Simulation summary

When the (100) surface of Mg4NiO5 (space group C2/m) (8.6 Å film) is calculated with PBEsol, the net spin moment is 0.20 μB/atom.

We ran r2SCANh on CsNiC$_{2}$N$_{2}$Br (space group I4/mmm, tetragonal) and found that its net spin moment is 0.14 μB/atom.

We ran HSE06 on Mg$_{4}$Co (001) (space group C2/c, monoclinic) (film 15.6 angstroms in thickness) and found that its net spin moment is 0.28 μB/atom.

When the (110) surface of MgCoAs (space group Pnma) (5.0 Å film) is calculated with r2SCAN, the net spin moment is 0.46 μB/atom.